Calculated properties

At the LAK on r2SCAN geometries level, an O atom (bonded to 3 In at 2.03 to 2.07 Å) (the lower in coupling of 2 such) in amorphous-phase In<sub>2</sub>O<sub>3</sub> (defect-free, quenched sample 2) (remark: such values missed their lab check; a learned potential made the glass) shows a quadrupole coupling C_Q of ¹⁷O of 4.23 MHz.

According to RPBE//r2SCAN+rVV10, the etch step (*O)2TiF2 + H2O(g) → (*O)TiF2(OH) + *OH (H2O breaking the Ti-O back bond; once the site has reacted with 1 HF; Ti in place of the reacting Si atom; the site also has a dative bond to *OH) on α-cristobalite SiO2(101) with 4.9 single silanols per nm² (1.63 nm² cell) (remark: not checked against measurements; other bonds change too) has a reaction energy (from the separated reactants to the product, at the best site found) of 0.38 eV.

At the PBEsol ΔSCF on r2SCAN+rVV10 geometries level, a surface O atom (bonded to Ga, and to Si of the adsorbate; 0.5 Å above the adsorbate-free surface's top heavy atom) beside the adsorbed product of the step O-Si(SiCl3)Cl2* + H2O → O-Si(SiCl3)Cl(OH)* + HCl (earlier: Si2Cl6 binds at O-H and loses Cl as HCl; SiCl3 = trichlorosilyl) on amorphous InGaZnO4 with 6.9 OH per nm² (coverage 0.86 per nm²) (remark: its lab check passed, but had no case like this; one small patch, and a learned potential made the glass; the surface is metastable, as it has a lower form; the product may have lower forms) shows a core-level O 1s binding energy (from the vacuum level of the adsorbate-free surface, calibrated to one measured line) of 536.13 eV and a core-level O 1s binding-energy shift (relative to the substrate's own line) of 1.49 eV.

At the r2SCAN+rVV10 level, the reaction Ta(NMe2)5 → Ta(NMe2)4* + NMe2* (Ta(NMe2)5 = pentakis(dimethylamido)tantalum) at a full inhibitor layer of (dimethylamino)trimethylsilane (bound by SiMe3(NMe2) → SiC5H14N* + ½ H2; 1.9 per nm²) on bare Ru(0001) (1.57 nm² cell) (remark: the inhibitors move aside, over an unknown barrier) shows a reacting Ta-N distance at the transition state of 3.12 Å and a reacting N-Ru distance at the transition state of 2.37 Å.

According to ωB97M-V without VV10//ωB97X-D3(BJ), gaseous MoO2Et (name: ethyldioxomolybdenum) has a dipole moment of 5.54 D.

According to RPBE//rev-vdW-DF2, the reaction Al(CH3CH(CH2)CH3)(Cp)* → Al(CH3CH(CH2)CH3)* + (Cp)* on Al-terminated Al3Ti(110) (remark: the saddle has no imaginary mode on a rigid slab) has an activation barrier from the adsorbed reactant of 0.20 eV.

At the rev-vdW-DF2 with HSE06 band edges level, hafnium on the zirconium site in t-zirconium oxide (with the pure elements as reservoirs) (remark: not checked against measurements) shows a formation energy with Fermi level in mid gap of -0.06 eV and a most stable charge with Fermi level in mid gap of 0.00 e.

At the transition-state theory on HSE06-D3(BJ)//r2SCAN+rVV10 level, the reaction Hf(NEtMe)4 → HfC12H32N4(H)* (in which the surface's O-H bond parts, with what it took from the surface in brackets; Hf(NEtMe)4 = tetrakis(ethylmethylamido)hafnium) at a full inhibitor layer of butanethiol (bound by BuSH + OH* → C4H9S* + H2O; 3.3 per nm²), less one molecule per cell, on amorphous HfO<sub>2</sub> with 6.7×10¹⁴ OH/cm² (1.19 nm² cell, gas at 10 Pa) (remark: not checked against measurements; from a constrained structure, not a true saddle; one patch of a glass that a learned potential made; with estimated vibrations) shows a log10 of the rate constant of the reaction from the adsorbed state in s⁻¹ (250 °C) of 8.2.